Calculations on BaSrFeBiSe6 in F-43m, No. 216 with MACE-MPA-0 (machine-learned potential) yield a volume of 29 Å³ per atom. Calculations on ordered Y3Sc0.5In0.5N4 in C2/m, No. 12 with RPBE (remark: doubtful: it includes the strain energy of another functional's geometry) yield an energy of formation of -1.3 eV per atom. With PBEsol, we obtain for ordered KCd0.5Hg0.5Cl3 in P4/mmm, No. 123 (under 1.5 GPa pressure) a change in volume of -3.818 %. Calculations on a 2D sheet of SnBiSbTe4 (uniaxial ΔL/L0 = +2% along the in-plane direction orthogonal to a shortest lattice vector) with PBEsol yield an ionization potential of 5.1 eV.